Simulation summary

InGaZnO4 with an amorphous structure, O atom (neighbours Ga at 1.89 Å (which has 4 O), Ga at 2.05 Å (5 O), In at 2.32 Å (5 O), In at 2.35 Å (5 O); 2.8 Å from the defect) at an O vacancy (charge 0; the missing O was bonded to 3 In and 1 Zn; nearest metals Zn at 1.6 Å, In at 1.6 Å, In at 2.3 Å, In at 2.5 Å and Ga at 3.6 Å) by r2SCAN (remark: not checked against measurements; a learned potential made the glass; with the core hole its sign may differ) -> initial-state O 1s core-level shift (CLS) from the mean O binding energy in the defect-free film 0.44 eV, initial-state ΔBE(O 1s) vs. the same atom without the defect 0.30 eV
amorphous oxide with a metal composition of In:Ga:Zn = 1:1:4, O atom (bonded to 1 Ga and 3 Zn; 2.86 Å from the defect) at an O vacancy (charge +2; the missing O was bonded to 1 In and 3 Zn; nearest metals Zn at 1.9 Å, Zn at 2.1 Å, In at 2.2 Å, Zn at 2.5 Å and Zn at 3.6 Å) by r2SCAN (remark: not checked against measurements; a learned potential made the glass; without the cell's charged background, about 0.2 eV higher per unit of positive charge; with the core hole its sign may differ) -> initial-state O 1s core-level shift (CLS) from the mean O binding energy in the defect-free film 0.80 eV, initial-state ΔBE(O 1s) vs. the same atom without the defect 0.51 eV